According to HSE12, CaO₂ [Fm3̄m, No. 225] (remark: doubtful: it includes the strain energy of another functional's geometry) has a relative energy vs. the I4/mmm polymorph of 1368 meV atom⁻¹.